Task: estimate the DFT-PBEsol result for MnFe5Ni6 in Cmmm.
Answer: B0 192 GPa

Task: estimate the DFT-PBEsol result for vanadium digermanide in Fddd.
Answer: B0 145 GPa

Task: estimate the HSE06+D3 result for Se2S in C2 (remark: doubtful: it relaxed to a cell whose proportions differ from the given one's by over 8%).
Answer: B0 11 GPa

Q: What does HSE06+D3 give for ordered In0.5Ga0.5Cl3 in C2?
A: The B0 is 15 GPa.